Computed values

With r²SCAN+rVV10, we obtain for the etch step (*Si)2(*SiH)SiF + HF(g) + H2O(g) → (*Si)(*SiH)SiF2 + *SiH + H2O(g) (HF breaking the Si-Si back bond, with H2O as the proton's relay; biaxially strained by +2%) on H-terminated Si(100)-(2×1) (one H per dimer atom) (in-plane cell area of 1.23 nm²) a zero-point correction to the co-adsorption energy of both molecules before reaction of 0.17 eV and a zero-point correction to the reaction energy (from the separated reactants to the separated products) of 0.03 eV.